{"compound": "a-GeAsSbTe (atomic ratio Ge:As:Sb:Te = 20:30:20:30)", "method": "r2SCAN+rVV10", "remark": "a learned potential made the glass", "harmonic specific heat at 500 K [J g⁻¹ K⁻¹]": 0.247, "harmonic specific heat at 600 K [J g⁻¹ K⁻¹]": 0.248}
{"compound": "amorphous Si86P14 oxide", "method": "r2SCAN+rVV10", "remark": "a learned potential made the glass; the cells have voids", "harmonic specific heat at 100 K [J g⁻¹ K⁻¹]": 0.259, "harmonic specific heat at 150 K [J g⁻¹ K⁻¹]": 0.407, "harmonic specific heat at 200 K [J g⁻¹ K⁻¹]": 0.532, "harmonic specific heat at 250 K [J g⁻¹ K⁻¹]": 0.639, "harmonic specific heat at 300 K [J g⁻¹ K⁻¹]": 0.730, "harmonic specific heat at 400 K [J g⁻¹ K⁻¹]": 0.869}